When the reaction SiFI2* → SiFI* + I* on Si-terminated tetragonal MoSi2(112) is calculated with rev-vdW-DF2 (remark: this method missed its lab check), the transition-state energy relative to the adsorbed reactant is 0.04 eV.